At the r²SCAN level, tetragonal LaBa4O5 [I4] shows a magnetic moment of 0.0 Bohr magnetons per atom. According to r²SCAN, hexagonal Y2SrTe3 [P63/mmc] has a magnetic moment of 0.0 Bohr magnetons per atom. At the r²SCAN level, orthorhombic AlC2P [Pmc21] shows a magnetic moment of 0.0 Bohr magnetons per atom. According to r²SCAN, monoclinic Sn3ZrO8 [P2/c] has a magnetic moment of 0.0 Bohr magnetons per atom. According to r²SCANh, monoclinic Li2Sr4O10 [C2/m] has a magnetic moment of 0.0 Bohr magnetons per atom. According to r²SCAN+D4, 2H-WTe2 has a magnetic moment of 0.0 Bohr magnetons per atom. According to r²SCAN+rVV10, IrTe3 [P21/c] has a magnetic moment of 0.0 Bohr magnetons per atom. At the r²SCAN level, cubic GaSCl [P213] shows a magnetic moment of 0.0 Bohr magnetons per atom. At the r²SCAN+rVV10 level, orthorhombic SnRb2Br2F2 [Pnma] shows a magnetic moment of 0.0 Bohr magnetons per atom. According to r²SCAN, rhombohedral ThCaSe2 [R-3m] has a magnetic moment of 0.0 Bohr magnetons per atom. According to r²SCAN, trigonal Mg6Sc2N [P-3m1] has a magnetic moment of 0.0 Bohr magnetons per atom. At the r²SCAN level, cubic Zr4CN3 [Pm-3m] shows a magnetic moment of 0.0 Bohr magnetons per atom.